First-principles data

Formula; Symmetry; System; Method; Result
Pt3Ni2Au; P4/mmm; 10 GPa; DFT-LDA; "density of states within about 0.2 eV of the Fermi level 1.504 states/eV per atom; spin polarisation near the Fermi level -10.67 %; largest spin moment on one atom 0.335 μB"
MoCu2; I4/mmm; -; hybrid DFT (HSE06); "density of states within about 0.2 eV of the Fermi level 0.509 states/eV per atom; mean Fermi velocity 5.974 10⁵ m/s"
Y3Pd2Cu; P4/mmm; -; DFT (PBEsol); "density of states within about 0.2 eV of the Fermi level 0.606 states/eV per atom; shear modulus (Hill average) 34.05 GPa; Young's modulus (Hill average) 90.89 GPa; elastic constant C11 130.5 GPa; elastic constant C12 79.31 GPa; elastic constant C13 65.45 GPa"
Ni2AgCuIn2; P3m1; under biaxial strain of -3% in the (11-20) plane; AM05; density of states within about 0.2 eV of the Fermi level 0.471 states/eV per atom